Computed values

We ran DFT (r2SCAN) on the (10-14) surface of NdZnSn (space group P63/mmc) (ending in Zn over Sn) and found that its outward displacement of the outermost Zn atoms relative to the slab centre is -0.72 Å. We ran DFT (r2SCAN) on the (100) facet of cubic TaNi4Pd (space group F-43m) (outermost layer a half-occupied layer of Pd, subsurface 2 Ni) and found that its outward displacement of the outermost Pd atoms relative to the slab centre is -0.21 Å. When the (118) surface of Bi3O2S3 (space group I4/mmm) (ending in S over Bi, Bi and O2S2) is calculated with r2SCAN+rVV10, the outward displacement of the outermost S atoms relative to the slab centre is -0.10 Å. When the (100) facet of tetragonal BeCdGe2As4 (space group I-4) (outermost layer a half-occupied layer of As, subsurface As) is calculated with DFT (r2SCAN), the outward displacement of the outermost As atoms relative to the slab centre is -0.09 Å. We ran r2SCAN+rVV10 on the (011) facet of orthorhombic SrYAgSe3 (space group Cmcm) (outermost layer Ag, subsurface Se) and found that its outward displacement of the outermost Ag atoms relative to the slab centre is -0.08 Å. We ran DFT (r2SCAN) on the (112) facet of tetragonal MgAu5Ga (space group P4/mmm) (outermost layer 2 Au, subsurface MgAuGa) and found that its outward displacement of the outermost Au atoms relative to the slab centre is -0.02 Å. We ran DFT (r2SCAN) on the (100) facet of orthorhombic Rb2CrO4 (space group Pnma) (outermost layer Rb, subsurface O) and found that its outward displacement of the outermost Rb atoms relative to the slab centre is -0.29 Å. When the (010) facet of monoclinic La2MnGaO6 (space group P2_1/c) (outermost layer 2 O, subsurface La) is calculated with r2SCAN+U, the outward displacement of the outermost O atoms relative to the slab centre is -0.24 Å. We ran DFT (r2SCAN) on the (0001) facet of shandite-type Co3Sn2S2 (outermost layer a half-occupied layer of Sn, subsurface S) and found that its outward displacement of the outermost Sn atoms relative to the slab centre is -0.01 Å. We ran DFT (r2SCAN) on the (001) facet of tetragonal Ba2SrIn2O6 (space group I4/mmm) (outermost layer O, subsurface Ba) and found that its outward displacement of the outermost O atoms relative to the slab centre is -0.02 Å. We ran DFT (r2SCAN) on the (100) facet of orthorhombic NiPdTe (space group Pnma) (outermost layer Te, subsurface Ni) and found that its outward displacement of the outermost Te atoms relative to the slab centre is 0.02 Å. When the (121) facet of monoclinic BaGa2As2 (space group P2_1/c) (outermost layer Ga, subsurface Ga and BaGaAs) is calculated with r2SCAN+rVV10, the outward displacement of the outermost Ga atoms relative to the slab centre is -0.56 Å. We ran DFT (r2SCAN) on the (101) facet of tetragonal LaZnPO (space group P4/nmm) (outermost layer P, subsurface ZnO) and found that its outward displacement of the outermost P atoms relative to the slab centre is -0.09 Å. We ran r2SCAN+U on the (011) facet of orthorhombic LiMnPO4 (space group Cmcm) (outermost layer Li, subsurface 4 O, P and 2 Mn) and found that its outward displacement of the outermost Li atoms relative to the slab centre is -0.23 Å. We ran r2SCAN+rVV10 on the (001) facet of tetragonal AgIn3P2Te2 (space group P-4m2) (outermost layer a half-occupied layer of Ag, subsurface Te) and found that its outward displacement of the outermost Ag atoms relative to the slab centre is -1.43 Å. When the (10-10) facet of wurtzite BAs (outermost layer BAs, subsurface BAs) is calculated with DFT (r2SCAN), the outward displacement of the outermost B atoms relative to the slab centre is -0.38 Å and the outward displacement of the outermost As atoms relative to the slab centre is 0.06 Å. We ran DFT (r2SCAN) on the (100) facet of monoclinic Y2(CN2)3 (space group C2/m) (outermost layer N, subsurface C) and found that its outward displacement of the outermost N atoms relative to the slab centre is -0.09 Å. We ran DFT (r2SCAN) on the (010) facet of orthorhombic CaNb2O4 (space group Pbcm) (outermost layer Ca, subsurface 4 O) and found that its outward displacement of the outermost Ca atoms relative to the slab centre is -0.24 Å. When the (10-14) facet of rhombohedral MgNi4O8 (space group R-3m) (outermost layer a half-occupied layer of Ni, subsurface 2 O) is calculated with r2SCAN+U, the outward displacement of the outermost Ni atoms relative to the slab centre is 0.01 Å. We ran DFT (r2SCAN) on the (100) surface of Ti3P-type La3Ge (space group P42/n) (ending in La over Ge) and found that its outward displacement of the outermost La atoms relative to the slab centre is -0.13 Å. We ran DFT (r2SCAN) on the (11-20) surface of Ba3In(BO3)3 (space group R-3) (ending in half a plane of Ba2O2 over Ba) and found that its outward displacement of the outermost O atoms relative to the slab centre is -0.04 Å and its outward displacement of the outermost Ba atoms relative to the slab centre is -0.15 Å. We ran DFT (r2SCAN) on the (100) facet of cubic SnSiF6 (space group Fm-3m) (outermost layer F, subsurface SnSiF4) and found that its outward displacement of the outermost F atoms relative to the slab centre is -0.30 Å. We ran DFT (r2SCAN) on the (001) facet of monoclinic CuAu2F8 (space group P2_1/c) (outermost layer a half-occupied layer of Au2F6, subsurface F) and found that its outward displacement of the outermost Au atoms relative to the slab centre is -0.05 Å. We ran DFT (r2SCAN) on the (10-10) surface of SrPt3Al2 (space group P6/mmm) (ending in half a plane of SrPt over Al) and found that its outward displacement of the outermost Sr atoms relative to the slab centre is -0.20 Å and its outward displacement of the outermost Pt atoms relative to the slab centre is -0.13 Å. We ran DFT (r2SCAN) on the (110) facet of cubic Au4Al (space group P2_13) (outermost layer Au, subsurface Au, Au, Au and AuAl) and found that its outward displacement of the outermost Au atoms relative to the slab centre is -0.57 Å. When the (301) facet of tetragonal FeNi8 (space group I4/mmm) (outermost layer FeNi8, subsurface FeNi8) is calculated with DFT (r2SCAN), the outward displacement of the outermost Ni atoms relative to the slab centre is -0.02 Å and the outward displacement of the outermost Fe atoms relative to the slab centre is -0.01 Å. When the (10-10) facet of hexagonal Ba6Y2Ti4O17 (space group P6_3/mmc) (outermost layer Ba2O4 (out of Ba4Ti4O6), subsurface 2 O, Ba2Ti4O2 (out of Ba4Ti4O6) and 8 O) is calculated with DFT (r2SCAN), the outward displacement of the outermost Ba atoms relative to the slab centre is -0.20 Å. We ran DFT (r2SCAN) on the (10-1) facet of monoclinic CsDyMo2O8 (space group P2/c) (outermost layer a half-occupied layer of O, subsurface O) and found that its outward displacement of the outermost O atoms relative to the slab centre is 0.27 Å. We ran DFT (r2SCAN) on the (0001) facet of rhombohedral Li3Al2 (space group R-3m) (outermost layer a half-occupied layer of Li, subsurface Li and Al) and found that its outward displacement of the outermost Li atoms relative to the slab centre is -0.24 Å. When the (100) facet of orthorhombic LiYbAs (space group Pnma) (outermost layer Yb, subsurface Li) is calculated with DFT (r2SCAN), the outward displacement of the outermost Yb atoms relative to the slab centre is -0.16 Å. When the (110) facet of B20 PdAl (outermost layer Al, subsurface PdAl) is calculated with DFT (r2SCAN), the outward displacement of the outermost Al atoms relative to the slab centre is -0.16 Å. When the (100) facet of orthorhombic RbVO3 (space group Pbcm) (outermost layer Rb, subsurface O) is calculated with DFT (r2SCAN), the outward displacement of the outermost Rb atoms relative to the slab centre is -0.35 Å.